Ge₇Si₇C₂ (P1, triclinic), Sn incorporated on the Si sublattice (site 2 of 7), 1 out of 14 / DFT-HSE06 (remark: doubtful: it includes the strain energy of another functional's geometry) / substitution energy E_sub 0.8 eV
δ-MoN (P6₃mc, hexagonal), La incorporated on the Mo sublattice (site 1 of 2), 1 out of 16 / PET-OMat-S (machine-learned potential) / substitution energy E_sub 1.8 eV
Sn₅Ge₇Si₄ (P3m1, trigonal), Al incorporated on the Sn sublattice (next to 3 Si and 1 Sn), 1 out of 15 / DFT-PBEsol (remark: doubtful) / substitution energy E_sub 0.0 eV
Co₂Sn₁₃ (P1̄, triclinic), Pb incorporated on the Sn sublattice (site 1 of 7), 1 out of 26 / DFT-HSE06 / substitution energy E_sub 0.2 eV
MgCdSSe (P4/mmm), Ga substituting for Mg, 1 in 8 / DFT-r2SCAN (remark: doubtful: it includes the strain energy of another functional's geometry) / substitution energy E_sub 2.7 eV
Cd₅HgSe₆ (Cm, monoclinic), I incorporated on the Se sublattice (site 4 of 6), 1 out of 18 / SevenNet-0+D3(BJ) (machine-learned potential) / substitution energy E_sub -0.2 eV
Ca2HfO4 (Pbam), Bi substituting for Hf, 1 in 4 / DFT-HSE06 (remark: doubtful: it includes the strain energy of another functional's geometry) / substitution energy E_sub 9.0 eV
SnGe₄Si (Pm, monoclinic), In incorporated on the Sn sublattice (next to 3 Ge and 1 Si), 1 out of 4 / DFT-r2SCAN / substitution energy E_sub 0.3 eV
BaInSb (Pnma, orthorhombic), Ge incorporated on the Sb sublattice, 1 out of 8 / DFT-HSE06 (remark: doubtful: it includes the strain energy of another functional's geometry) / substitution energy E_sub 1.0 eV
VAl2 (Fddd), Zn substituting for Al (next to 8 Al and 4 V), 1 in 32 / DFT-HSE06 (remark: doubtful: the cell isn't fully relaxed) / substitution energy E_sub 0.3 eV
TiGeO4 (Pmc21), N substituting for O (next to 2 Ge and 1 Ti), 1 in 16 / DFT-r2SCAN / substitution energy E_sub 4.8 eV
In3PAs2 (Pm), Ge substituting for P (site 1 of 2), 1 in 4 / r²SCAN+rVV10 / substitution energy E_sub 1.4 eV